| formula | system | theory | unit-cell parameter a [Å] | b-axis lattice constant [Å] | thickness d from the bottommost to the topmost atom [Å] |
|---|---|---|---|---|---|
| Sn2GeSSe5 | atomically thin sheet | DFT (PBEsol) | 3.708 | 19.20 | 3.246 |